| Formula | Theory | Remark | Reaction energy (electronic) [eV] | Δ_rG at 200 °C, p_i = 1 bar for every gas [eV] | Δ_rG at 300 °C, p_i = 1 bar for every gas [eV] | Δ_rG at 400 °C, p_i = 1 bar for every gas [eV] |
|---|---|---|---|---|---|---|
| reaction 1/2 [NiCl2]2(g) + 6 SiH2I2(g) → NiSi2(s) + 3 SiI4(g) + SiCl2(g) + 6 H2(g) | r2SCAN+rVV10//rev-vdW-DF2 | this method missed its lab check, putting depositions too far uphill | -1.71 | -3.11 | -3.35 | -3.61 |